- AuAg in Pmmn, (010) surface, 10.1 Å film: revPBE N(E) within ~0.2 eV of E_F 0.269 states/eV per atom
- CoNi₂Al₂(010) surface in Imm2, slab thickness = 5.3 Å: PBE N(E) within ~0.2 eV of E_F 1.194 states/eV per atom
- NbWSe4 in Cm, sheet, 1 layer: rev-vdW-DF2 N(E) within ~0.2 eV of E_F 0.600 states/eV per atom
- FeNiB(110) surface in Fmmm, slab thickness = 7.1 Å: WC N(E) within ~0.2 eV of E_F 0.822 states/eV per atom, degree of spin polarisation around E_F -36.93 %, largest single-site spin moment (m_max) 2.682 μB
- W₃Mo₂Si₁₀(001) surface in Fmmm, slab thickness = 11.3 Å: PBEsol (remark: doubtful) N(E) within ~0.2 eV of E_F 0.431 states/eV per atom
- Pd3P in Pnma, (010) surface, 7.4 Å film: PBE N(E) within ~0.2 eV of E_F 0.377 states/eV per atom
- Ag2CuSn in Pmn21, (100) surface, 4.6 Å film: r2SCAN N(E) within ~0.2 eV of E_F 0.470 states/eV per atom
- W2MoGe3Si3 in Cm: rev-vdW-DF2 N(E) within ~0.2 eV of E_F 0.151 states/eV per atom